formula	symmetry	system	theory	nearest P–Si separation [Å]	nearest P–Ta separation [Å]	P offset from the closest perfect-lattice Si position (a vacancy) [Å]
TaSi2	P6222	P migration by the interstitial mechanism, on the way P takes a site of Si and pushes that atom out, at the highest saddle for diffusion in three dimensions, P next to 4 Si and 3 Ta, host Si displaced off the lattice sites	r2SCAN	2.17	2.49	1.43